formula & symmetry & system & functional & remark & result & measured \\
\hline
1T-PtSe$_{2}$ & #164 & tantalum-on-platinum substitution, 1 out of 18 & rVV10 & - & mean density of states in a window of roughly ±0.4 eV centred on E$_{F}$ 0.329 states/eV per atom & - \\
YGaAl2 & P4/mmm & neutral Al vacancy, 32-atom cell & r2SCAN+SOC & - & mean density of states in a window of roughly ±0.4 eV centred on E$_{F}$ 0.312 states/eV per atom & - \\
LaCu2Sb2Se2O4 & I4/mmm & Co substituting for Cu, 1 in 8 & DFT (LDA) & - & mean density of states in a window of roughly ±0.4 eV centred on E$_{F}$ 0.344 states/eV per atom; M$_{tot}$ per cell 0.000 μB; largest on-site spin moment 0.000 μB & - \\
In$_{2}$Ni$_{5}$Cu & #38 & - & DFT (PBEsol) & - & mean density of states in a window of roughly ±0.4 eV centred on E$_{F}$ 0.980 states/eV per atom; mixing energy relative to Cu$_{3}$In and Ni$_{3}$In in the P63/mmc structure -16.76 meV/atom & - \\
USb$_{2}$ & #129 & - & vdW-DF2 & - & mean density of states in a window of roughly ±0.4 eV centred on E$_{F}$ 1.679 states/eV per atom; largest on-site spin moment 1.907 μB & ordered moment = 1.9 μB (ZrSiS type, for U) \\
Rh$_{3}$CaO$_{4}$ & #223 & neutral calcium-on-rhodium antisite defect, 32 atoms per supercell & hybrid DFT (HSE06) & - & mean density of states in a window of roughly ±0.4 eV centred on E$_{F}$ 0.359 states/eV per atom & - \\
Al$_{3}$Mn & #69 & - & DFT (PBEsol) & - & mean density of states in a window of roughly ±0.4 eV centred on E$_{F}$ 0.425 states/eV per atom; spin polarisation in the vicinity of the Fermi level -5.60 %; Voigt–Reuss–Hill shear modulus 81.75 GPa; Young's modulus (Voigt–Reuss–Hill average) 201.9 GPa; largest on-site spin moment 1.836 μB; VRH Poisson's ratio 0.235 & - \\
La2BiTe & R-3m & Br substituting for Te, 1 in 7 & hybrid DFT (HSE06) & - & mean density of states in a window of roughly ±0.4 eV centred on E$_{F}$ 0.393 states/eV per atom & - \\
Zn$_{4}$PdSc & #216 & neutral scandium-site vacancy, 24 atoms per supercell & hybrid DFT (HSE06) & doubtful & mean density of states in a window of roughly ±0.4 eV centred on E$_{F}$ 0.344 states/eV per atom & - \\
Zn$_{2}$Au$_{2}$Mg$_{3}$ & #65 & neutral gold-site vacancy, 28 atoms per supercell & DFT (PBEsol) & - & mean density of states in a window of roughly ±0.4 eV centred on E$_{F}$ 0.289 states/eV per atom & - \\
NiPtBa$_{6}$ & #163 & palladium-on-platinum substitution, 1 out of 4 & DFT (PBEsol) & - & mean density of states in a window of roughly ±0.4 eV centred on E$_{F}$ 0.857 states/eV per atom & - \\
V2MoMn & Fm-3m & - & DFT (LDA) & - & mean density of states in a window of roughly ±0.4 eV centred on E$_{F}$ 0.626 states/eV per atom & - \\